Simulation summary

* Y-substituted m-phase Hf₀.₅Zr₀.₅O₂ (P21/c) with an Y cation fraction of 12.5% and a compensating O-vacancy fraction of 3.12%, clamped to the polar phase's (001) plane at 0% biaxial strain, in its own lowest orientation, one quasi-random Hf14Zr14Y4O62 cell: r2SCAN+rVV10 (remark: not checked against measurements) ΔE relative to the polar Pca2_1 film -7.7 meV per formula unit
* short-circuited TaN(111)/Al₀.₈₆B₀.₁₄N(0001)/TaN(111) capacitor with a wurtzite film and Ta-terminated electrodes, 8 cation planes thick, ordered alloy with zigzag chains of the rarer cation, rock-salt TaN strained to fit the film, single domain, planes counted from the interface that the polarization points away from: r2SCAN+rVV10 (remark: not checked against measurements; an interface reacted) out-of-plane polar shift between the cation and anion sublattices at cation layer 1 0.56 Å, out-of-plane polar shift between the cation and anion sublattices at cation layer 2 0.57 Å, out-of-plane polar shift between the cation and anion sublattices at cation layer 3 0.56 Å, out-of-plane polar shift between the cation and anion sublattices at cation layer 4 0.56 Å, out-of-plane polar shift between the cation and anion sublattices at cation layer 5 0.56 Å, out-of-plane polar shift between the cation and anion sublattices at cation layer 6 0.56 Å
* amorphous GeO2, one triplet O2 molecule, at one cell's lowest site, centred 3.07 Å from the nearest atom of the undisturbed glass, closest contact O to O 2.93 Å, at rest: r2SCAN+rVV10 (remark: a learned potential made the glass; the search can miss sites where the gas takes an electron or reacts) highest harmonic vibrational wavenumber of the guest in the rigid glass 1640 cm^-1, guest harm. vib. freq. (2nd highest, glass fixed) 100 cm^-1, 3rd highest guest harmonic frequency in the frozen-host approximation 80 cm^-1, ω_harm of the guest (4th highest mode, fixed host) 60 cm^-1, ω_harm of the guest (5th highest mode, fixed host) 40 cm^-1
* amorphous In2O3, O atom (bonded to 4 In; 2.91 Å from the defect) at an O vacancy with one H 2.1 Å away (charge -1; as H on metal; the missing O was bonded to 3 In; the metals nearest to the vacant site are In at 1.6 Å, In at 1.8 Å, In at 2.1 Å, In at 3.6 Å and In at 3.8 Å): r2SCAN (remark: such values missed their lab check; a learned potential made the glass; it may ionize in a larger cell; metals trap two of the electrons, and in HSE06 such forms are almost never as stable as charge +1) nuclear quadrupole coupling constant C_Q of ¹⁷O 2.55 MHz, EFG asymmetry parameter η 0.62